{"compound": "MgZn₃O₄", "space_group": "Cm, no. 8", "system": "[001] axis strained by +3%, remaining dimensions unchanged", "method": "PW91", "strain energy per atom [meV per atom]": 5.924, "uniaxial stress (tension positive) [GPa]": 5.380}